Calculations on Sn on Ti's site in anatase TiO2 [I41/amd] (net spin 1 μB at charge +1 and 0 μB at charge 0) with DD-r²SCAN (remark: the host itself traps this carrier about as well) yield an E(0/1+) - E_VBM of 0.80 eV and a donor ionization energy (0/1+) of 3.17 eV.
With hybrid DFT (HSE06), we obtain for La on Zr's site in monoclinic ZrO2 [P21/c] (net spin 3 μB at charge +2 and 2 μB at charge +1) (remark: the same atoms are lower as another defect; the host itself traps this carrier about as well) an E(1+/2+) - E_VBM of 0.32 eV and an E_CBM - E(1+/2+) of 4.97 eV.
Calculations on vanadium on the Sb site in stibnite antimony sulfide [Pnma] (at the 4c position, 5 × S at ⟨d⟩ = 2.70 Å) with hybrid DFT (HSE06) (remark: less sure for a partly filled d or f shell; this method missed its lab check) yield an E(0/1+) - E_VBM of 0.45 eV, a donor ionization energy (0/1+) of 1.39 eV, an acceptor ionization energy (1-/0) of 0.93 eV and an E_CBM - E(1-/0) of 0.91 eV.
With hybrid DFT (HSE06), we obtain for Pt on the Hf site in HfZrO4 (HZO) [P-1] (alloy with ordered site occupancies) (remark: spin-orbit coupling matters here, and is left out; less sure for a partly filled d or f shell; a charge may not be stable; the carriers may be the host's own; the host's gap may be too narrow) an E(1+/2+) - E_VBM of 0.03 eV and an E_CBM - E(1+/2+) of 5.42 eV.
With DD-RSH-CAM, we obtain for Sr on the Li site in rhombohedral lithium niobate [R3c] (remark: this method missed its lab check) an E(0/1+) - E_VBM of 5.28 eV and a donor ionization energy (0/1+) of 0.91 eV.
With DD-r²SCAN, we obtain for Ge on the Al site neighboring Si on the Al site in alpha-aluminum oxide (ground-state structure at each charge state q) (remark: not checked against measurements) an E(2-/0) - E_VBM of 7.87 eV, a pressure dependence of the (0/-2) level above EV, d(ET − EV)/dP of 47 meV/GPa and a pressure coefficient of EC − ε(0/-2) of 3 meV/GPa.
Calculations on Mn in an interstitial position in luzonite-type Ga3AlAs4 (alloy with ordered site occupancies) with r²SCAN with HSE06 band edges (remark: a lower state may be missing; less sure for a partly filled d or f shell) yield an E(1+/2+) - E_VBM of 1.05 eV, an E_CBM - E(1+/2+) of 0.62 eV, an E(0/1+) - E_VBM of 1.49 eV and a donor ionization energy (0/1+) of 0.18 eV.
With G0W0 from r²SCAN + r²SCAN relaxation energies, we obtain for Ca on the Ge site in zinc blende GeSi (remark: not converged with the cell's size; a charge may not be stable; not checked against measurements) an acceptor ionization energy (1-/0) of 0.49 eV.
Calculations on a substitutional B dopant neighboring a substitutional N dopant in diamond-cubic germanium (total magnetic moment 2 μB for q = -2 and 1 μB for q = -3) with DFT (r2SCAN) (remark: one charge is never the lowest (negative U); the spin is unsure; it has rearranged away from the named sites; the pair isn't bound at some charges; one charge would lose its carrier to a band; this method missed its lab check) yield an E(3-/2-) - E_VBM of 0.46 eV and an E_CBM - E(3-/2-) of -0.01 eV.
Calculations on Au in an interstitial position in As1 Ge1 Se1 [Pnna] with r²SCAN+rVV10 with HSE06 band edges (remark: a lower state may be missing; spin-orbit coupling matters here, and is left out; less sure for a partly filled d or f shell) yield an E(1-/1+) - E_VBM of 1.80 eV and an E_CBM - E(1-/1+) of 0.47 eV.
Calculations on Mn on Ga's site next to S on N's site in wurtzite GaN [P63mc] (net spin 4 μB at charge +1 and 5 μB at charge 0, in a metastable form at charge +1) with hybrid DFT (HSE06) yield an E(0/1+) - E_VBM of 1.17 eV and a donor ionization energy (0/1+) of 2.04 eV.
Calculations on Si on the Hf site neighboring W on the Hf site in monoclinic hafnia [P2_1/c] (ground-state structure at each charge state q) with hybrid DFT (HSE06) (remark: its two charges lie on unlike sites or axes; not checked against measurements) yield an E(0/1+) - E_VBM of 3.86 eV, a pressure dependence of the (+1/0) level above EV, d(ET − EV)/dP of 12 meV/GPa and a pressure coefficient of EC − ε(+1/0) of -11 meV/GPa.
Calculations on Ni on the Hf site in zircon-type hafnium silicate (total magnetic moment 3 μB for q = +1 and 2 μB for q = 0) with hybrid DFT (HSE06) yield an E(0/1+) - E_VBM of 0.97 eV and a donor ionization energy (0/1+) of 6.28 eV.
Calculations on an extra Ta atom in fluorosilicate glass (SiOF) with 7% F (mean over cells' lowest sites) with HSE06 on r²SCAN geometries (remark: not checked against measurements; the glass is a bond-switching model) yield an E(2+/3+) - E_VBM of 2.18 eV, an E(1+/2+) - E_VBM of 2.66 eV and an E(0/1+) - E_VBM of 4.02 eV.
With DD-RSH-CAM, we obtain for Bi on the Cd site in magnesium cadmium telluride (Mg3CdTe4) [P-43m] (alloy with ordered site occupancies) (remark: spin-orbit coupling matters here, and is left out) an E(0/1+) - E_VBM of 2.14 eV, a donor ionization energy (0/1+) of 1.22 eV, an acceptor ionization energy (1-/0) of 2.54 eV and an E_CBM - E(1-/0) of 0.81 eV.
Calculations on Sr on the Zn site in magnesium zinc selenide (MgZn3Se4) [P-43m] (alloy with ordered site occupancies) with DD-RSH-CAM (remark: a charge may not be stable) yield an E(0/2+) - E_VBM of 0.15 eV and an E_CBM - E(0/2+) of 3.22 eV.
Calculations on Na on the Al site in Al8 As7 Sb1 [F-43m] (ordered-alloy host, Wyckoff position 16e, coordinated by 4 As atoms (mean bond length 2.48 Å)) with hybrid DFT (HSE06) yield an E(2-/1-) - E_VBM of 0.68 eV and an E_CBM - E(2-/1-) of 0.98 eV.
With DD-r²SCAN, we obtain for Sb on the In site in zinc blende indium phosphide [F-43m] (ground-state structure at each charge state q) an E(0/1+) - E_VBM of 1.19 eV, a pressure dependence of the (+1/0) level above EV, d(ET − EV)/dP of 23 meV/GPa and a pressure coefficient of EC − ε(+1/0) of 64 meV/GPa.
With hybrid DFT (HSE06), we obtain for K on the Sn site in Zn2SnO4 (zinc orthostannate) [P4_122] (remark: the host's gap may be too narrow) an E(3-/2-) - E_VBM of 2.13 eV and an E_CBM - E(3-/2-) of 1.18 eV.
Calculations on OH on Se's site in free-standing monolayer SnSe (puckered) with r²SCAN+rVV10 + SOC (remark: an unsure charge correction; such values missed their lab check) yield an E(2-/1-) - E_VBM of 1.84 eV, an E_CBM - E(2-/1-) of -0.54 eV and a Fermi-level position of the -1/-2 charge-state transition, with the vacuum level as zero of -2.80 eV.
With DD-PBE0 on r²SCAN geometries, we obtain for an extra Ta atom in amorphous Al2O3 (mean over cells' lowest sites) (remark: not checked against measurements; a learned potential made the glass) an E(3+/4+) - E_VBM of 3.86 eV, an E(2+/3+) - E_VBM of 4.61 eV, an E(1+/2+) - E_VBM of 5.35 eV and an E(0/1+) - E_VBM of 5.63 eV.
With DD-r²SCAN, we obtain for a N-on-O antisite defect neighboring a N-on-O antisite defect in sinoite (disilicon dinitride oxide) (ground-state structure at each charge state q) (remark: not checked against measurements) an E(1+/2+) - E_VBM of 0.87 eV, a pressure dependence of the (+2/+1) level above EV, d(ET − EV)/dP of -5 meV/GPa and a pressure coefficient of EC − ε(+2/+1) of 68 meV/GPa.
With DFT (r2SCAN), we obtain for N on the O site neighboring H in an interstitial position in bixbyite indium(III) oxide [Ia-3] (M_tot = 1 μ_B at q = +3, M_tot = 0 μ_B at q = +2, metastable state at q = +3) (remark: it has rearranged away from the named sites; one charge is never the lowest (negative U); the pair isn't bound at some charges; one charge would lose its carrier to a band; this method missed its lab check) an E(2+/3+) - E_VBM of -0.13 eV and an E_CBM - E(2+/3+) of 1.80 eV.
Calculations on S on the P site in indium aluminum phosphide (InAlP2) [P-4m2] with r²SCAN with HSE06 band edges (remark: a charge may not be stable; this method missed its lab check) yield an E(1-/1+) - E_VBM of 2.16 eV and an E_CBM - E(1-/1+) of 0.11 eV.
With DD-r²SCAN, we obtain for a missing Si atom neighboring H in an interstitial position in 4H-silicon carbide [P6_3mc] (at a hexagonal (h) Si lattice site, total spin moment 2 μB in the -1 charge state and 1 μB in the -2 charge state, a metastable rather than ground state in the -2 charge state) (remark: the spin is unsure) an E(2-/1-) - E_VBM of 2.45 eV and an E_CBM - E(2-/1-) of 1.05 eV.
With hybrid DFT (HSE06), we obtain for Co on the Ge site in rutile germania [P4_2/mnm] (total magnetic moment 1 μB for q = 0 and 0 μB for q = -1) an acceptor ionization energy (1-/0) of 1.15 eV and an E_CBM - E(1-/0) of 2.62 eV.
With DD-RSH-CAM, we obtain for W on the Mg site in magnesium zinc selenide (MgZnSe2) [P-4m2] (alloy with ordered site occupancies) (remark: spin-orbit coupling matters here, and is left out; less sure for a partly filled d or f shell; a charge may not be stable) an E(2+/3+) - E_VBM of 0.03 eV and an E_CBM - E(2+/3+) of 3.72 eV.
Calculations on Ru on Bi's site in Aurivillius-phase SrBi2Ta2O9 [Cmc21] with G0W0 from r²SCAN + r²SCAN relaxation energies (remark: less sure for a partly filled d or f shell; a charge may not be stable; the host's gap is unsure; not converged with the cell's size; not checked against measurements) yield an E(3+/4+) - E_VBM of 1.11 eV.
Calculations on a substitutional Zn dopant in cubic diamond (carbon) (total magnetic moment 2 μB for q = 0 and 1 μB for q = -1) with HISS (remark: the spin is unsure; this method missed its lab check) yield an acceptor ionization energy (1-/0) of 2.20 eV and an E_CBM - E(1-/0) of 3.82 eV.
Calculations on a single interstitial Ag atom in a-TiO2 (mean of per-cell minimum-energy sites) with DD-PBE0 on r²SCAN geometries (remark: not checked against measurements; a learned potential made the glass; charge or spin leaves the guest in some cells) yield an E(1+/2+) - E_VBM of 1.31 eV.
Calculations on Re adatom on free-standing monolayer 2H-MoS2 with hybrid DFT (HSE06) (remark: the same atoms are lower as another defect; such values missed their lab check) yield an acceptor ionization energy (1-/0) of 1.80 eV, an E_CBM - E(1-/0) of 0.42 eV and a Fermi-level position of the 0/-1 charge-state transition, with the vacuum level as zero of -4.58 eV.
Calculations on Mg on Si's site next to Si on N's site in beta-Si3N4 [P63/m] (on the N site with 3 Si neighbours at a mean 1.74 Å, net spin 0 μB at charge +3 and 1 μB at charge +2) with HISS (remark: it has rearranged away from the named sites; this method missed its lab check) yield an E(2+/3+) - E_VBM of 2.93 eV and an E_CBM - E(2+/3+) of 3.69 eV.